First-principles data

crystal  symmetry  case  experiment  functional  remark  result
ThGa2  P6/mmm  +1.5% biaxial strain in the (0001) plane, other dimensions held  -  r²SCAN  -  DOS near E_F (about ±0.2 eV) 0.241 states/eV per atom; mean carrier speed at the Fermi energy 4.660 10⁵ m/s; E_strain 7.469 meV atom⁻¹; mean in-plane stress (negative in compression) 3.499 GPa
Sc2GaAlO6  R3  -  -  GW (G0W0 from PBE)  -  calculated direct band gap 6.378 eV
Hf5N5O2  C2/m  -  -  WC  -  calculated band gap 0.00 eV
PbSnAs2  R3m  -  -  HSEsol  doubtful: the step to a band edge, which was taken from another method's bands, may not hold here  calculated direct band gap 0.811 eV
ZrO2  P42/nmc  +1.5% biaxial strain in the (110) plane  ZrO2 (tetragonal, P42/nmc): smallest direct gap = 5.87 eV (film, nanostructure, 5 nm layers in Al2O3 nanolaminate, Al2O3 absorption subtracted, optical transmission and reflection)  HSE06@PBE  -  calculated direct band gap 6.066 eV
NbVN2  P3m1  -  -  GGA-PBEsol  -  mean carrier speed at the Fermi energy 2.608 10⁵ m/s
Sc2O2Se  I4/mmm  -  -  rSCAN  -  mean atomic volume 14.8 Å³ per atom
24R-silicon carbide  -  -  SiC (cubic, F-43m): smallest direct gap = 6.0 eV (300 K)  mBJ  -  calculated direct band gap 3.818 eV
PbSiGe2  P3m1  +1.6% biaxial strain in the (0001) plane  -  r²SCAN  -  DOS near E_F (about ±0.4 eV) 0.135 states/eV per atom
Li4NbO4  I4/m  at 8 GPa  -  GGA-PBEsol  -  DOS near E_F (about ±0.2 eV) 0.028 states/eV per atom
MnCoB2  P21/m  -  -  PW91  -  DOS near E_F (about ±0.2 eV) 0.693 states/eV per atom; spin polarisation in the vicinity of the Fermi level -40.43 %; largest local magnetic moment (spin contribution) 1.463 Bohr magnetons
ThOs2Si2  I4/mmm  +1.5% uniaxial strain along [001]  -  LDA  -  DOS near E_F (about ±0.2 eV) 0.544 states/eV per atom